Relaxed structures from a DFT study of C on Si's site next to a vacancy of Si in SiC (P63mc)

They can include metastable forms and reference structures, such as a clean host or a free molecule. Learned potentials proposed many of the starting structures, and made any amorphous part.

A periodic cell (C201Si198, charge -2, net moment 2 μB), relaxed in DD-r2SCAN (15.1% exact exchange):
399
Lattice="15.3472 0 0 -7.6736 13.291 0 0 0 20.0951" pbc="T T T"
Si 3.069 0.003 0.001
Si 6.139 0.001 0.001
Si 9.21 0.001 0.002
Si 12.279 0.004 0.003
Si 4.603 2.659 0.002
Si 7.674 2.659 0.002
Si 10.747 2.659 0.003
Si 3.07 5.318 -0.002
Si 6.139 5.317 -0.001
Si 9.209 5.317 0.001
Si -4.604 7.974 -0.001
Si -1.533 7.973 0
Si 1.534 7.974 0.001
Si 4.604 7.975 -0.001
Si 7.674 7.975 0
Si -6.139 10.633 0
Si -3.069 10.633 0
Si 0.001 10.633 0.001
Si 3.07 10.634 0.002
Si 6.139 10.633 0.001
C 0.002 0.002 1.882
C 3.07 0.005 1.888
C 6.14 0.002 1.886
C 9.21 0.002 1.886
C 12.281 0.007 1.89
C -1.53 2.661 1.879
C 1.535 2.661 1.879
C 4.603 2.659 1.889
C 7.675 2.659 1.886
C 10.75 2.659 1.89
C -3.067 5.318 1.881
C 0.002 5.317 1.879
C 3.072 5.319 1.882
C 6.141 5.318 1.884
C 9.21 5.318 1.885
C -4.603 7.976 1.883
C -1.531 7.974 1.887
C 1.534 7.974 1.888
C 4.605 7.977 1.884
C 7.675 7.976 1.884
C -6.137 10.634 1.884
C -3.068 10.635 1.885
C 0.001 10.634 1.886
C 3.07 10.635 1.887
C 6.14 10.634 1.885
Si 0.001 1.776 2.512
Si 3.063 1.779 2.523
Si 6.14 1.775 2.518
Si 9.213 1.775 2.519
Si 12.292 1.781 2.529
Si -1.532 4.43 2.512
Si 1.536 4.432 2.509
Si 4.606 4.433 2.514
Si 7.676 4.432 2.516
Si 10.746 4.432 2.517
Si -3.068 7.089 2.514
Si 0.001 7.081 2.523
Si 3.071 7.09 2.514
Si 6.141 7.09 2.514
Si 9.21 7.089 2.516
Si -4.603 9.748 2.515
Si -1.533 9.746 2.517
Si 1.536 9.747 2.518
Si 4.606 9.749 2.516
Si 7.675 9.749 2.515
Si -6.138 12.407 2.514
Si -3.07 12.408 2.517
Si 0.002 12.407 2.517
Si 3.073 12.41 2.519
Si 6.141 12.408 2.516
C 0.005 1.776 4.393
C 3.056 1.785 4.421
C 6.138 1.776 4.407
C 9.216 1.776 4.404
C 12.307 1.79 4.427
C -1.53 4.434 4.393
C 1.54 4.435 4.391
C 4.607 4.434 4.402
C 7.677 4.433 4.404
C 10.748 4.433 4.401
C -3.068 7.091 4.397
C 0.003 7.073 4.42
C 3.072 7.091 4.402
C 6.141 7.091 4.403
C 9.21 7.09 4.404
C -4.603 9.749 4.403
C -1.532 9.745 4.406
C 1.537 9.746 4.407
C 7.675 9.749 4.404
C 4.607 9.75 4.404
C -6.137 12.407 4.399
C -3.071 12.41 4.406
C 0.002 12.408 4.406
C 3.076 12.412 4.406
C 6.143 12.409 4.402
Si 0.003 0.007 5.024
Si 3.064 0.009 5.03
Si 6.139 0.004 5.029
Si 9.214 0.006 5.032
Si 12.288 0.015 5.035
Si 1.508 2.679 5.044
Si 4.599 2.663 5.03
Si 7.68 2.661 5.031
Si 10.76 2.662 5.039
Si -3.063 5.318 5.028
Si 0.003 5.285 5.045
Si 3.071 5.318 5.024
Si 6.142 5.318 5.027
Si 9.216 5.316 5.032
Si -4.6 7.975 5.028
Si -1.532 7.967 5.03
Si 1.534 7.969 5.03
Si 4.606 7.978 5.027
Si 7.677 7.977 5.028
Si -6.137 10.637 5.027
Si -3.069 10.634 5.027
Si 0.002 10.634 5.029
Si 3.073 10.639 5.03
Si 6.141 10.64 5.03
Si -1.491 2.686 5.069
C 0.004 0.006 6.895
C 3.051 0.031 6.909
C 6.136 0.005 6.91
C 9.214 0.005 6.911
C 12.301 0.037 6.904
C 4.577 2.665 6.909
C 7.679 2.662 6.91
C 10.784 2.659 6.901
C 1.391 2.757 6.943
C 0.012 5.144 6.941
C -3.061 5.323 6.89
C 3.076 5.322 6.903
C 6.141 5.319 6.908
C 9.217 5.316 6.911
C -1.519 7.948 6.907
C -4.601 7.975 6.907
C 1.525 7.951 6.908
C 4.606 7.978 6.908
C 7.676 7.977 6.909
C -6.139 10.638 6.907
C -3.07 10.635 6.908
C 0.001 10.631 6.91
C 3.074 10.639 6.91
C 6.141 10.641 6.911
C -1.349 2.771 6.98
Si 1.493 0.928 7.539
Si 4.595 0.894 7.538
Si 7.677 0.89 7.54
Si 10.761 0.902 7.543
Si 6.133 3.546 7.54
C 0.046 3.574 7.506
Si 3.025 3.561 7.542
Si -1.524 6.147 7.538
Si 1.525 6.159 7.542
Si 4.606 6.204 7.538
Si 7.682 6.2 7.541
Si 10.759 6.195 7.55
Si -3.064 8.849 7.538
Si 0 8.851 7.538
Si 3.066 8.856 7.539
Si 6.14 8.868 7.54
Si 9.213 8.864 7.539
Si -4.612 11.532 7.538
Si -1.535 11.521 7.538
Si 1.537 11.524 7.54
Si 4.615 11.546 7.546
Si 7.674 11.534 7.544
Si 13.856 0.949 7.559
Si 9.239 3.542 7.553
Si 12.337 3.565 7.598
C 0.179 3.65 9.067
C 13.816 0.707 9.37
C 1.531 0.876 9.419
C 4.601 0.886 9.426
C 7.668 0.885 9.428
C 10.736 0.888 9.427
C 3.069 3.543 9.423
C 6.129 3.544 9.426
C 9.188 3.537 9.434
C 12.157 3.618 9.37
C -1.55 6.207 9.414
C 1.533 6.209 9.422
C 4.6 6.203 9.426
C 7.671 6.203 9.428
C 10.738 6.225 9.433
C -3.071 8.864 9.425
C -0.004 8.861 9.425
C 3.065 8.86 9.425
C 6.136 8.863 9.428
C 9.205 8.867 9.427
C -4.604 11.521 9.425
C -1.537 11.52 9.426
C 1.53 11.52 9.428
C 4.593 11.516 9.432
C 7.68 11.514 9.431
Si 3.063 0.003 10.043
Si 6.136 0.002 10.046
Si 9.212 0.008 10.046
Si 1.488 2.654 9.981
Si 4.596 2.661 10.044
Si 7.67 2.661 10.047
Si 10.787 2.678 10.037
Si -0.033 5.284 9.975
Si 3.058 5.314 10.045
Si 6.137 5.316 10.045
Si 9.217 5.311 10.043
Si 12.278 5.27 10.04
Si -1.541 7.964 10.04
Si 1.53 7.971 10.042
Si 4.601 7.975 10.045
Si 7.673 7.975 10.046
Si 10.739 7.975 10.048
Si -6.14 10.634 10.049
Si -3.071 10.632 10.045
Si -0.002 10.632 10.045
Si 3.066 10.633 10.047
Si 6.135 10.642 10.048
Si -0.001 0.011 10.069
Si 12.271 0.021 10.06
C 3.064 -0.001 11.928
C 6.135 -0.001 11.931
C 9.204 -0.001 11.932
C 1.508 2.662 11.885
C 4.597 2.657 11.928
C 7.667 2.656 11.933
C 10.741 2.655 11.932
C -0.01 5.287 11.88
C 3.065 5.314 11.928
C 6.136 5.315 11.931
C 9.207 5.315 11.932
C 12.275 5.313 11.931
C -4.605 7.976 11.934
C -1.539 7.969 11.925
C 1.529 7.969 11.926
C 4.601 7.974 11.931
C 7.672 7.974 11.932
C -6.138 10.631 11.934
C -3.072 10.632 11.931
C -0.004 10.631 11.931
C 3.063 10.63 11.933
C 6.136 10.632 11.934
C -7.671 13.285 11.943
C 4.597 13.288 11.939
C 13.814 2.641 12.068
Si -0.048 1.793 12.539
Si 3.044 1.781 12.533
Si 12.315 1.795 12.54
Si -1.541 4.367 12.523
Si 1.515 4.419 12.53
Si -0.008 7.059 12.53
Si 6.134 1.773 12.556
Si 9.218 1.778 12.552
Si 4.597 4.429 12.553
Si 7.675 4.428 12.555
Si 10.753 4.42 12.551
Si -3.071 7.07 12.551
Si 3.064 7.084 12.552
Si 6.137 7.087 12.556
Si 9.209 7.084 12.555
Si -4.606 9.743 12.559
Si -1.537 9.739 12.554
Si 1.53 9.741 12.556
Si 4.601 9.748 12.556
Si 7.671 9.748 12.557
Si -6.147 12.407 12.56
Si -3.075 12.406 12.555
Si -0.001 12.405 12.556
Si 3.072 12.409 12.558
Si 6.135 12.415 12.557
C 3.065 1.774 14.435
C 6.135 1.771 14.45
C 1.528 4.425 14.435
C 4.601 4.43 14.446
C 7.671 4.429 14.45
C -3.073 7.09 14.448
C -0.001 7.081 14.433
C 3.067 7.086 14.446
C 6.137 7.088 14.449
C -1.537 9.744 14.448
C 1.531 9.743 14.449
C -3.071 12.404 14.449
C 0.024 1.756 14.463
C 9.201 1.77 14.45
C 12.254 1.758 14.465
C 10.742 4.427 14.452
C -1.536 4.45 14.453
C 9.206 7.087 14.45
C -4.605 9.745 14.452
C 4.602 9.746 14.45
C 7.672 9.746 14.451
C -6.137 12.399 14.453
C -0.003 12.403 14.45
C 3.063 12.399 14.453
C 6.137 12.406 14.454
Si 13.812 2.655 15.021
Si 0.003 0.005 15.07
Si 3.065 0.002 15.062
Si 6.136 -0.001 15.067
Si 9.207 0.001 15.067
Si 12.271 0.005 15.07
Si 1.528 2.651 15.064
Si 4.598 2.656 15.061
Si 7.673 2.656 15.066
Si 10.744 2.651 15.069
Si -3.063 5.313 15.064
Si -0.011 5.31 15.06
Si 3.06 5.311 15.059
Si 6.137 5.314 15.066
Si 9.212 5.311 15.066
Si -4.603 7.971 15.066
Si -1.536 7.967 15.058
Si 1.528 7.968 15.059
Si 4.601 7.973 15.066
Si 7.673 7.974 15.067
Si -6.139 10.632 15.069
Si -3.071 10.631 15.067
Si -0.003 10.631 15.066
Si 3.066 10.632 15.068
Si 6.137 10.638 15.068
C -1.535 2.657 16.941
C 3.069 0.002 16.952
C 6.138 0 16.955
C 9.207 -0.001 16.957
C 1.538 2.661 16.956
C 4.602 2.658 16.951
C 7.672 2.658 16.956
C 10.738 2.659 16.961
C 0.003 5.317 16.953
C 3.068 5.316 16.95
C 6.137 5.316 16.954
C 9.206 5.316 16.956
C 12.274 5.317 16.957
C -4.605 7.974 16.955
C -1.534 7.973 16.95
C 1.533 7.973 16.95
C 4.602 7.974 16.954
C 7.672 7.974 16.955
C -3.07 10.632 16.955
C -0.001 10.632 16.955
C 3.068 10.631 16.957
C 6.137 10.631 16.957
C 9.207 10.632 16.957
C 4.602 13.286 16.961
C 7.673 13.286 16.96
Si 1.532 0.888 17.579
Si 4.602 0.887 17.58
Si 7.674 0.886 17.582
Si 10.744 0.887 17.583
Si 13.811 0.89 17.576
Si -0.005 3.541 17.572
Si 3.067 3.544 17.58
Si 6.137 3.543 17.581
Si 9.209 3.544 17.585
Si 12.281 3.541 17.574
Si -1.535 6.199 17.577
Si 1.533 6.2 17.579
Si 4.602 6.201 17.578
Si 7.673 6.201 17.581
Si 10.743 6.2 17.582
Si -3.069 8.858 17.58
Si -0.001 8.858 17.579
Si 3.066 8.859 17.58
Si 6.138 8.861 17.581
Si 9.208 8.86 17.582
Si -4.605 11.52 17.581
Si -1.535 11.519 17.582
Si 1.534 11.519 17.582
Si 4.604 11.52 17.585
Si 7.672 11.519 17.584
C 1.536 0.887 19.473
C 4.604 0.887 19.474
C 7.674 0.887 19.475
C 10.743 0.886 19.477
C 13.813 0.887 19.472
C 0 3.545 19.469
C 3.071 3.546 19.473
C 6.138 3.544 19.475
C 9.208 3.545 19.478
C 12.279 3.544 19.472
C -1.534 6.203 19.471
C 1.536 6.204 19.472
C 4.605 6.203 19.472
C 7.674 6.203 19.474
C 10.742 6.203 19.474
C -3.068 8.861 19.474
C 0.001 8.861 19.473
C 3.068 8.861 19.475
C 6.139 8.861 19.474
C 9.209 8.861 19.474
C -4.604 11.521 19.475
C -1.534 11.52 19.475
C 1.535 11.519 19.475
C 4.604 11.519 19.479
C 7.674 11.518 19.476
Si -0.001 0.002 20.093
Si -1.534 2.659 20.091
Si 1.534 2.66 20.091
Si -3.068 5.316 20.092
Si 0 5.316 20.09

A periodic cell (C201Si198), relaxed in r2SCAN:
399
Lattice="15.3893 0 0 -7.6947 13.3275 0 0 0 20.1545" pbc="T T T"
Si -0.001 0 0.002
Si 9.231 0 -0.001
Si 12.31 0 0.001
Si 10.769 2.665 -0.002
Si 13.847 2.665 0.002
Si -0.001 5.332 0
Si 12.309 5.331 0
Si -1.54 7.997 0
Si 1.538 7.996 -0.001
Si 4.615 7.995 -0.001
Si 7.692 7.995 -0.002
Si 10.77 7.996 0
Si -3.079 10.662 0
Si -0.002 10.663 -0.001
Si 3.076 10.662 0
Si 6.154 10.662 0.001
Si 9.231 10.661 0.002
C 0.001 0.001 1.893
C 3.078 0.001 1.888
C 6.155 0.001 1.887
C 9.232 0.001 1.89
C 12.311 0.001 1.891
C -1.539 2.666 1.892
C 1.539 2.667 1.888
C 4.617 2.666 1.885
C 7.694 2.666 1.886
C 10.771 2.666 1.889
C -3.078 5.332 1.889
C 0.001 5.332 1.89
C 3.078 5.331 1.887
C 6.156 5.331 1.886
C 9.232 5.331 1.886
C -4.617 7.997 1.889
C -1.539 7.997 1.889
C 1.539 7.997 1.89
C 4.616 7.996 1.89
C 7.694 7.996 1.889
C -6.156 10.663 1.892
C -3.077 10.663 1.89
C 0 10.663 1.89
C 3.078 10.663 1.89
C 6.156 10.663 1.891
Si 0.002 1.779 2.523
Si 3.078 1.778 2.517
Si 6.157 1.777 2.516
Si 9.232 1.779 2.52
Si 12.311 1.778 2.522
Si -1.539 4.444 2.52
Si 1.54 4.443 2.521
Si 4.617 4.444 2.516
Si 7.694 4.443 2.518
Si 10.772 4.443 2.519
Si -3.078 7.109 2.519
Si 0 7.109 2.52
Si 3.078 7.107 2.522
Si 6.156 7.107 2.52
Si 9.233 7.108 2.519
Si -4.616 9.774 2.52
Si -1.539 9.775 2.52
Si 1.539 9.774 2.521
Si 4.617 9.774 2.521
Si 7.695 9.774 2.522
Si -6.153 12.441 2.523
Si -3.077 12.441 2.521
Si -0.002 12.441 2.521
Si 3.078 12.44 2.521
Si 6.157 12.44 2.522
C 0.006 1.781 4.422
C 3.081 1.779 4.412
C 6.158 1.779 4.411
C 9.234 1.78 4.418
C 12.314 1.78 4.418
C -1.537 4.444 4.416
C 1.542 4.444 4.418
C 4.619 4.445 4.411
C 7.696 4.444 4.415
C 10.774 4.444 4.414
C -3.076 7.11 4.415
C 0.002 7.109 4.416
C 3.08 7.106 4.42
C 6.158 7.107 4.418
C 9.235 7.11 4.414
C -4.615 9.776 4.416
C -1.537 9.775 4.416
C 1.54 9.775 4.417
C 4.619 9.775 4.417
C 7.698 9.775 4.418
C -6.149 12.443 4.422
C -3.076 12.442 4.418
C -0.001 12.442 4.42
C 3.079 12.441 4.417
C 6.16 12.442 4.419
Si 0.005 0.004 5.043
Si 3.086 0.007 5.047
Si 6.154 0.006 5.045
Si 9.234 0.003 5.04
Si 12.314 0.002 5.041
Si -1.534 2.668 5.042
Si 1.548 2.67 5.047
Si 4.62 2.668 5.025
Si 7.693 2.668 5.041
Si 10.774 2.668 5.04
Si -3.076 5.333 5.038
Si 0.003 5.333 5.039
Si 3.082 5.327 5.046
Si 6.157 5.329 5.041
Si 9.235 5.333 5.037
Si -4.615 7.998 5.038
Si -1.537 7.998 5.039
Si 1.541 7.997 5.041
Si 4.619 7.997 5.04
Si 7.697 7.997 5.04
Si -6.152 10.665 5.042
Si -3.076 10.665 5.039
Si 0 10.664 5.041
Si 3.08 10.664 5.04
Si 6.159 10.664 5.041
C 0.007 0.005 6.933
C 3.092 0.015 6.944
C 6.151 0.013 6.941
C 9.236 0.003 6.929
C 12.316 0.003 6.93
C -1.53 2.669 6.932
C 1.559 2.671 6.944
C 4.624 2.67 6.9
C 7.69 2.67 6.935
C 10.774 2.669 6.93
C -3.075 5.333 6.927
C 0.005 5.333 6.927
C 3.086 5.322 6.941
C 6.156 5.325 6.936
C 9.236 5.333 6.925
C -4.614 7.999 6.927
C -1.537 7.998 6.928
C 1.542 7.995 6.931
C 4.62 7.998 6.929
C 7.698 7.997 6.93
C -6.149 10.669 6.932
C -3.075 10.667 6.927
C 0 10.666 6.931
C 3.08 10.664 6.929
C 6.16 10.665 6.93
Si 1.547 0.894 7.568
Si 4.624 0.934 7.584
Si 7.698 0.891 7.562
Si 10.776 0.891 7.559
Si 13.857 0.892 7.562
Si 3.12 3.538 7.584
Si 6.133 3.542 7.568
Si 0.016 3.557 7.561
Si 9.23 3.557 7.556
Si 12.317 3.557 7.559
Si -1.534 6.221 7.558
Si 1.546 6.213 7.559
Si 4.621 6.222 7.562
Si 7.695 6.216 7.556
Si 10.775 6.221 7.557
Si -3.075 8.889 7.558
Si 0.002 8.887 7.559
Si 3.081 8.886 7.559
Si 6.159 8.887 7.559
Si 9.238 8.889 7.559
Si -4.607 11.564 7.561
Si -1.541 11.561 7.559
Si 1.541 11.553 7.559
Si 4.62 11.553 7.559
Si 7.7 11.555 7.562
C 9.207 3.555 9.45
C 7.682 6.197 9.45
C 1.544 0.892 9.461
C 7.703 0.889 9.454
C 10.776 0.891 9.454
C 13.858 0.891 9.457
C 4.631 1.099 9.512
C 3.266 3.462 9.512
C 6.017 3.475 9.487
C 0.045 3.555 9.455
C 12.319 3.555 9.455
C -1.531 6.219 9.454
C 1.561 6.193 9.453
C 4.621 6.227 9.454
C 10.772 6.22 9.453
C -3.075 8.893 9.454
C 0.003 8.887 9.454
C 3.081 8.886 9.454
C 6.159 8.888 9.454
C 9.237 8.892 9.455
C -4.594 11.59 9.455
C -1.551 11.584 9.453
C 1.541 11.553 9.454
C 4.62 11.553 9.455
C 7.7 11.557 9.457
Si 0.008 0.005 10.085
Si 9.237 0.002 10.077
Si 12.316 0.004 10.078
Si 3.105 0.08 10.091
Si 6.146 0.05 10.079
Si -1.516 2.667 10.08
Si 1.621 2.65 10.091
C 4.642 2.681 10.055
Si 7.657 2.657 10.075
Si 10.766 2.667 10.074
Si -3.074 5.332 10.077
Si 0.012 5.328 10.08
Si 3.116 5.298 10.079
Si 6.129 5.303 10.075
Si 9.229 5.329 10.074
Si -4.614 8 10.077
Si -1.537 7.998 10.076
Si 1.548 7.988 10.076
Si 4.62 8 10.077
Si 7.692 7.991 10.074
Si -6.144 10.682 10.08
Si -3.075 10.675 10.08
Si -0.003 10.675 10.076
Si 3.08 10.664 10.077
Si 6.161 10.665 10.078
C 4.782 2.761 11.611
C 1.399 2.759 11.922
C -4.607 13.161 11.922
C 9.236 -0.001 11.964
C 12.311 0 11.967
C 15.387 0 11.973
C 7.698 2.663 11.957
C 10.769 2.668 11.962
C 13.846 2.667 11.968
C -3.079 5.332 11.966
C -0.006 5.345 11.968
C 3.07 5.341 11.96
C 6.155 5.336 11.957
C 9.231 5.33 11.962
C -4.617 7.996 11.966
C -1.54 7.997 11.965
C 1.54 7.998 11.965
C 4.616 8 11.965
C 7.694 7.994 11.962
C -3.069 10.651 11.968
C 0.001 10.663 11.965
C 3.079 10.663 11.965
C 6.155 10.663 11.967
C 9.232 10.658 11.968
C -1.534 13.317 11.96
Si 6.128 1.767 12.524
Si 4.593 4.425 12.524
Si 0 1.766 12.612
Si 9.232 1.774 12.592
Si 12.307 1.777 12.595
Si -1.539 4.445 12.597
Si 7.69 4.44 12.586
Si 10.77 4.443 12.594
Si 1.541 4.459 12.607
Si -3.079 7.108 12.596
Si -0.002 7.115 12.597
Si 3.079 7.113 12.594
Si 6.152 7.109 12.592
Si 9.233 7.107 12.594
Si -4.615 9.774 12.597
Si -1.535 9.77 12.597
Si 1.54 9.775 12.593
Si 4.616 9.775 12.596
Si 7.692 9.771 12.595
Si -6.166 12.446 12.612
Si -3.062 12.434 12.607
Si 0.004 12.439 12.594
Si 3.078 12.439 12.596
Si 6.154 12.439 12.6
C 6.129 1.782 14.438
C 4.607 4.418 14.438
C -0.017 1.772 14.499
C 9.225 1.775 14.487
C 12.302 1.776 14.491
C -1.544 4.442 14.493
C 1.529 4.448 14.493
C 7.691 4.441 14.48
C 10.768 4.442 14.49
C -3.08 7.107 14.492
C -0.003 7.11 14.493
C 3.076 7.105 14.489
C 6.149 7.103 14.487
C 9.23 7.106 14.49
C -4.62 9.771 14.493
C -1.539 9.771 14.493
C 1.537 9.773 14.49
C 4.614 9.772 14.492
C 7.689 9.767 14.491
C -6.169 12.428 14.499
C -3.078 12.429 14.493
C -0.004 12.44 14.489
C 3.074 12.438 14.492
C 6.151 12.437 14.495
C 3.055 1.764 14.68
Si 6.146 0.004 15.098
Si 9.229 -0.001 15.113
Si 12.307 -0.001 15.116
Si 1.51 2.673 15.107
Si 4.614 2.665 15.091
Si 7.679 2.664 15.09
Si 10.764 2.665 15.113
Si 13.839 2.666 15.117
Si -0.007 5.335 15.116
Si 3.076 5.322 15.098
Si 6.146 5.32 15.09
Si 9.229 5.329 15.11
Si 12.307 5.33 15.115
Si -1.541 7.996 15.116
Si 1.537 7.996 15.114
Si 4.613 7.994 15.113
Si 7.689 7.991 15.113
Si 10.769 7.994 15.115
Si -3.079 10.655 15.116
Si -0.002 10.662 15.114
Si 3.075 10.661 15.115
Si 6.152 10.659 15.116
Si 9.227 10.653 15.117
Si -4.625 13.3 15.107
Si 7.688 13.324 15.123
C 6.152 0.004 16.992
C 9.23 -0.001 17.002
C 12.308 -0.001 17.006
C 1.526 2.668 17.01
C 4.614 2.665 16.997
C 7.685 2.662 16.987
C 10.767 2.664 17.002
C 13.843 2.665 17.006
C -0.005 5.332 17.005
C 3.078 5.327 16.992
C 6.147 5.326 16.987
C 9.228 5.328 17
C 12.307 5.33 17.005
C -1.542 7.996 17.006
C 1.537 7.996 17.003
C 4.614 7.995 17.003
C 7.69 7.993 17.002
C 10.769 7.994 17.005
C -3.081 10.658 17.005
C -0.002 10.662 17.003
C 3.075 10.661 17.005
C 6.153 10.66 17.006
C 9.229 10.657 17.006
C -4.622 13.317 17.01
C 7.689 13.325 17.009
Si 1.535 0.887 17.634
Si 4.612 0.887 17.627
Si 7.69 0.888 17.628
Si 10.768 0.888 17.635
Si 13.846 0.888 17.638
Si -0.01 3.556 17.639
Si 3.073 3.552 17.627
Si 6.152 3.553 17.626
Si 9.226 3.551 17.626
Si 12.305 3.553 17.636
Si -1.543 6.219 17.636
Si 1.538 6.217 17.629
Si 4.613 6.217 17.628
Si 7.687 6.216 17.626
Si 10.767 6.217 17.634
Si -3.081 8.883 17.636
Si -0.002 8.884 17.635
Si 3.076 8.884 17.635
Si 6.152 8.883 17.635
Si 9.229 8.881 17.636
Si -4.621 11.543 17.639
Si 4.614 11.55 17.636
Si 7.691 11.548 17.638
Si -1.542 11.552 17.629
Si 1.536 11.55 17.635
C 1.537 0.888 19.531
C 4.615 0.888 19.526
C 7.692 0.889 19.526
C 10.77 0.888 19.531
C 13.848 0.888 19.534
C -0.005 3.555 19.534
C 3.076 3.554 19.526
C 6.154 3.554 19.524
C 9.229 3.552 19.525
C 12.308 3.554 19.532
C -1.541 6.219 19.532
C 1.538 6.219 19.527
C 4.615 6.218 19.526
C 7.69 6.218 19.525
C 10.769 6.218 19.53
C -3.08 8.884 19.532
C -0.001 8.885 19.531
C 3.077 8.885 19.531
C 6.153 8.884 19.531
C 9.231 8.883 19.532
C -4.619 11.548 19.534
C 7.693 11.55 19.534
C -1.541 11.552 19.527
C 1.537 11.551 19.531
C 4.615 11.55 19.532
Si 4.615 2.665 20.149
Si 9.23 5.33 20.15
Si 3.076 -0.001 20.152
Si 6.154 0 20.151
Si 1.537 2.666 20.152
Si 7.692 2.665 20.15
Si 3.076 5.33 20.151
Si 6.153 5.33 20.15
